[rev-vdW-DF2] trigonal Hg3SeTe2 [P3m1, #156], As(Se), 1 in 4 (remark: doubtful: it includes the strain energy of another functional's geometry): ΔE_sub = 0.96 eV
[DFT-PBE] B1 manganese monoxide, Sb(Mn), 1 in 16 (remark: not the ground state): ΔE_sub = 2.29 eV
[SevenNet-l3i5 (machine-learned potential)] orthorhombic Cd2HgS3 [Imm2, #44], Al(Cd), under -0.75% of biaxial strain in the (001) plane, 1 in 10: ΔE_sub = -1.14 eV
[DFT (LDA)] trigonal GeSi2C2Sn [P3m1, #156], Al(Si) (next to 4 C), 1 in 8 (remark: doubtful: it includes the strain energy of another functional's geometry): ΔE_sub = -0.96 eV